According to scalar-relativistic Hartree-Fock, an isolated pair of neutral Ar and Au atoms (lowest electronic state found, head-on collision, by centre-of-mass energy) (remark: not checked against measurements) has a distance of closest approach (at 1000 eV) of 0.620 Å and a distance of closest approach (at 3000 eV) of 0.4356 Å.